Simulation summary

[HSE06 hybrid DFT] orthorhombic As2GaIn4Sb3 (space group No. 44) (remark: doubtful: it includes the strain energy of another functional's geometry): ΔH_f = -0.3 eV/atom
[r2SCAN meta-GGA] rhombohedral As2CaGa2O7 (space group No. 155), point defect V_{As}^×, vs. pure elements, 36 atoms/cell: E_f = 7.9 eV
[HSE06 hybrid DFT] CsScGeBr6 (space group P312), (11-20) surface, 3.5 Å film: computed minimum direct band gap = 3.683 eV
[DFT (PBEsol)] tetragonal C6Hf5Ti (space group No. 123): DOS near E_F (about ±0.4 eV) = 0.151 states/eV per atom
[BEEF-vdW] AlB2-type B2Sc, vanadium incorporated on the Sc sublattice, on 1 of 8 sublattice sites: DOS near E_F (about ±0.4 eV) = 0.267 states/eV per atom
[DFT (PBEsol)] LaPdGa2Si (space group Imm2): Debye temperature (elastic) = 319.9 K
[vdW-DF2] orthorhombic ClCrS (space group No. 59): max. atomic spin moment m_s = 2.884 μ_B
[r2SCAN+D3(BJ)-ATM] BaAu3TlIn2 (space group Pm): DOS near E_F (about ±0.4 eV) = 0.368 states/eV per atom, excess enthalpy over a mechanical mixture of Pmmn BaAu3In3 and Pmmn BaAu3Tl3 = 2.209 meV per atom
[HSE06 hybrid DFT] monoclinic Ga5GeIn2P2Sb6 (space group No. 8), intermediate pair: DOS near E_F (about ±0.4 eV) = 0.035 states/eV per atom
[PET-OMAD-S (machine-learned potential)] triclinic Cu13Pt2 (space group No. 2), (100) surface plane, t_film = 10.6 Å: surface energy σ = 1.9 J m-2
[DFT (PBEsol)] SrRuGe3 (space group P63/mmc), (11-20) surface, 12.3 Å film: WF = 4.2 eV
[HSE06 hybrid DFT] trigonal As2In3P (space group No. 164) (remark: doubtful: it includes the strain energy of another functional's geometry): ΔH_f = -0.1 eV/atom